We ran LDA on HfSnO4 in P4/mmm (at 4 GPa) and found that its calculated energy band gap is 0.66 eV.
We ran LDA on CoAl7 in Pmmm and found that its density of electronic states g(E) within roughly 0.2 eV on either side of the Fermi level is 0.363 states/eV per atom.
We ran PBE on AlB2P2As in #119 and found that its C13 is 65.22 GPa, its C33 is 239.2 GPa and its C44 is 101.7 GPa.
When W3MoS4Te4 in P3m1 is calculated with PBE+D3(BJ), the E_f is -0.49 eV per atom.
We ran PBEsol on VGe3 in #223 (+0.8% uniaxial strain along [111]) and found that its magnetic moment per atom is 0.40 μB/atom.
We ran LDA on a sheet of NbW2S6 (+2.4% uniaxial strain along a shortest lattice vector) and found that its in-plane transverse strain is -0.565 %.
When GaIn3Sb4 in #6 is calculated with MACE-MPA-0+D3(BJ) (machine-learned potential), the incompressibility is 47 GPa.
When HgCd5Te6 in #156 is calculated with PET-OMat-S (machine-learned potential) (remark: without LO-TO splitting), the highest-frequency Γ mode without LO–TO splitting is 147 cm⁻¹.
We ran PBE on AlCo3YSi in #194 and found that its atomic volume is 14.1 Å³ per atom.
When ZnPbSeTe in #156 is calculated with PBE, the calculated minimum direct energy gap is 0.857 eV.
We ran PBE on WMo4As3P2 in Cm (-1% biaxial strain in the (010) plane) and found that its atomic volume is 15.5 Å³ per atom.
We ran HSE06@PBE on Sn3GeO8 in #71 and found that its calculated energy band gap is 2.43 eV.
When W5Mo3N8 in #164 is calculated with PET-OMat-S (machine-learned potential) (remark: doubtful: the cells may differ in a second way, such as a distortion that only some of them made, so their differences needn't come from the stated change), the E_f is -0.36 eV per atom.
When Ni2FeBe in #123 (+2.25% biaxial strain in the (001) plane, other dimensions held) is calculated with PBEsol, the density of electronic states g(E) within roughly 0.2 eV on either side of the Fermi level is 0.562 states/eV per atom, the spin polarization ratio near the Fermi energy is -22.99 % and the largest local magnetic moment (spin contribution) is 2.716 μB.
When Mg2SnSiN4 in I-4 is calculated with PET-OMat-S+D3(BJ) (machine-learned potential), the incompressibility is 149 GPa.
When Al10CoTa in #148 is calculated with PET-OMat-S (machine-learned potential), the C44 is 58.81 GPa.